Calculations on Se2S in C2 with rev-vdW-DF2 (remark: doubtful: it relaxed to a cell whose proportions differ from the given one's by over 8%) yield a V/N of 24.5 Å^3/atom.

Calculations on the nickel manganese titanium oxide NiMn2TiO6 in R3 with GGA-PBEsol (remark: without LO-TO splitting) yield an ω_max(Γ) of 613 1/cm.